Within PBE+D3, InGa3TeSe3 [P3m1] (sheared by +2.4% between the [1-100] and [11-20] axes) (remark: doubtful: the gap is so narrow that the bands may be inverted) is found to have a mean electron mass of 0.06 m_e.